r2SCAN gives Sr4ZnGa3 (Imm2, orthorhombic) a real part of the dielectric function at 633 nm of -1.9 and an ε_2 at 633 nm of 14.
r2SCAN gives Rh3Sb2As2 (P21/c, monoclinic) an avg. Im ε_inter for λ from 800 to 2500 nm of 31.
r2SCAN+rVV10 gives Y8AsTe4S3 (R-3m, rhombohedral) a Te 5s-band center vs. E_F (occupied states) of -12.48 eV, a 5p-projected electron count per Te site in the occupied bands of 4.6, a Te 5p-band center vs. E_F (occupied states) of -4.06 eV, a 3p-projected electron count per S site in the occupied bands of 4.6 and a S 3p-band center vs. E_F (occupied states) of -5.60 eV.
r2SCAN+rVV10 shifted to the HSE06 gap predicts that Tl2UGeS4 (P2/m, monoclinic) has a static refractive index n(0) of 2.91, an optical dielectric constant of 8.45, a refractive index at 589 nm of 3.26, a birefringence Δn at long wavelengths of 0.110, a birefringence Δn at 589 nm of 0.304 and a direct absorption edge (α = 1 μm⁻¹) of 2.26 eV.
r2SCAN gives Cu6PaO8Cl (Fm-3m, cubic) an electron effective mass of 3.60 m₀.
r2SCAN predicts that Ba2PtAg2 (C2/m) has a rigidity modulus of 14.5 GPa, a modulus of elasticity in tension of 38.5 GPa, a Poisson's ratio ν of 0.32, a density of 7.38 g cm⁻³, an inverse volume compressibility of 35.5 GPa and a universal anisotropy of 0.21.
r2SCAN predicts that La6AgAl2 (Immm) has a mean Bader charge on lanthanum atoms of 0.73 e, a mean Bader charge on silver atoms of -1.70 e and a mean Bader charge on aluminum atoms of -1.35 e.
r2SCAN+rVV10 gives Sc6SnTe5 (C2/m, monoclinic) a calculated electronic band gap E_g with SOC included of 0.00 eV.